Calculated properties

| Compound | Case | Functional | Remark | Result |
|---|---|---|---|---|
| reduced-density amorphous InGaZnO4 (ρ = 4.75 g cm⁻³) | In atom (neighbours O at 2.05, 2.11, 2.12, 2.16 and 2.23 Å; nearest metal In at 3.28 Å; 4.94 Å from the defect) at an O vacancy (charge +1; the missing O was bonded to 1 In and 2 Zn; nearest metals In at 1.9 Å, Zn at 2.4 Å, Zn at 2.7 Å, Ga at 3.2 Å and Ga at 3.4 Å) | DFT-r2SCAN | not checked against measurements; a learned potential made the glass; this method's Ga and In couplings were 30 to 70% too small in two measured radicals; the isotropic part lacks core polarization; this form is never the stable one in HSE06 | ¹¹⁵In isotropic hyperfine coupling constant 185 MHz; principal ¹¹⁵In hyperfine coupling constant of least magnitude 184 MHz; ¹¹⁵In hyperfine interaction along the principal axis of second-strongest coupling 184 MHz; largest-magnitude principal value of the ¹¹⁵In hyperfine tensor 186 MHz |
| α-cristobalite SiO2(101) with 4.9 single silanols per nm² | surface O atom (bonded to H, and to Ga of the adsorbate; accepting an H bond from O; 1.2 Å above the adsorbate-free surface's top heavy atom) beside reacted GaMe (split into GaHO (with OH from the slab, with no bond to the surface) and CH3 (on Si)), coverage 0.61 per nm² | r²SCAN+rVV10 | other products may be lower | O–H bond length 0.96 angstrom; O–Ga(ads) bond length 1.87 angstrom; H···acceptor distance of the hydrogen bond accepted from O 1.64 angstrom |
| cyclo[CH(O)CHCHCHCHCH]* → C6H6* + O* on Ru(10-11) | - | rev-vdW-DF2 | this method missed its lab check | activation energy from the adsorbed reactant 0.46 eV |
| H-terminated Si(111) (one H per surface Si atom) | ordered monolayer of the alkyne C6H10 (Si-H* + R-C≡CH → Si-CH=CHR*, R = butyl) | rev-vdW-DF2 | not checked against measurements; a small difference, which magnifies errors | ΔE per added molecule (3.13 → 3.91 molecules/nm², ΔE < 0 favorable) -2.5 eV; ΔE per added molecule (3.91 → 5.21 molecules/nm², ΔE < 0 favorable) -1.3 eV |